First-principles data

Q: What does rev-vdW-DF2 give for a chemisorbed H atom on acac-modified Rh(111) (ligand density 1.9 nm⁻²) (1.57 nm² cell, acac: acetylacetonate)?
A: The closest H(ads)–Rh(surf) contact is 1.83 Å.